HSE06-D3(BJ)//r2SCAN+rVV10 run on amorphous Si2N2O with 1.7 NH2, 3.4 OH and 3.4 NH per nm², etch step (*N)(*O)2Si(OH) + H2O(g) + H2O(g) → (*O)2Si(OH)2 + *NH + H2O(g) (H2O breaking the Si-N back bond, with a second H2O as the proton's relay), at the Si that starts bonded to O at 1.62, O at 1.63, O at 1.63 and N at 1.71 Å, whose 1.71 Å bond breaks, 1.18 nm² cell (remark: not checked against measurements; its edge-sharing tetrahedra may be unusually reactive; one patch of a glass that a learned potential made; one site of one small amorphous model; the surface is metastable, as it has a lower form) finished: reaction energy (from the separated reactants to the separated products) = -0.25 eV, reaction energy (from the separated reactants to the adsorbed products, before desorption) = -0.84 eV, desorption energy of the gaseous product = 0.59 eV
RPBE//rev-vdW-DF2 run on dissociation of adsorbed CH2OH into CHOH* and H* on Al-terminated Ni2Al3(10-11) (remark: not checked against measurements) finished: reaction energy (each species adsorbed separately) = 0.45 eV
r2SCAN+rVV10 run on SnO2 (amorphous), reaction Sn-O + CH3OH → Sn-OCH3 + H-O of one molecule with one Sn-O bond, a single typical 2.28 Å bond between the attacked Sn (bound to 6 O) and the leaving O (bound to 3 Sn, angles to the bond 100° and 136°) (remark: this method missed its lab check on reaction energies; a learned potential made the glass; other bonds change too; the search is unsure in glasses with a metal; the molecule falls apart with no barrier) finished: reaction energy (from the free gas and the empty glass, negative if favourable) = 3.36 eV
optB88-vdW//rev-vdW-DF2 run on the reaction Ir(hfac)(CO)2* + O* → Ir(hfac)(CO)* + CO2* on Ir(211), hfac: hexafluoroacetylacetonate (remark: this method puts whole depositions too far uphill) finished: reaction energy (each species adsorbed separately) = 0.54 eV
rev-vdW-DF2 run on the reaction AlH(CH3)2* → Al(CH3)2* + H* on Al-terminated Al3Ta(110) precovered with 3.6 N(CH3)2 per nm², 1.4 nm² cell (remark: this method puts whole depositions too far uphill; the layer rearranges into a higher form than its reference, and a lower one may exist) finished: reaction energy (each species adsorbed separately) = -0.25 eV
rev-vdW-DF2//r2SCAN+rVV10 run on RuAl(110) surface carrying 1.0 F atoms per nm² on its terrace, etch step *RuF4 + *F → RuF5(g) (the Ru is an adatom, and takes F from the terrace), simulation cell with a 1.00 nm² cross-section parallel to the surface (remark: not checked against measurements; its electronic state is in doubt; r2SCAN+rVV10's magnetism here may be an artefact; the open-shell product is less sure) finished: reaction energy (to the separated products) = 6.26 eV, desorption energy of the gaseous product (from its lowest adsorbed form found) = 5.26 eV
RPBE//r2SCAN+rVV10 run on β-Si3N4(0001) with 6.0 NH2 and 6.0 NH per nm², reaction N-SiH2(NHtBu)* + H → N-SiH2* + tBuNH2 (ligand's removal by a hydrogen atom; following N-H* + SiH2(NHtBu)2 → N-SiH2(NHtBu)* + tBuNH2; the grafted Si is bonded to one NH of the surface), 1.50 nm² cell (remark: not checked against measurements) finished: reaction energy (from the separated reactants to the separated products) = -0.92 eV
RPBE//rev-vdW-DF2 run on surface reaction SiHCl3* → SiHCl2* + Cl* on silicon-terminated NiSi2(111) precovered with 1.7 PF3/nm², 1.15 nm² of surface per periodic cell (remark: not checked against measurements; an adsorbed state may be short-lived) finished: reaction energy (each species adsorbed separately) = -0.97 eV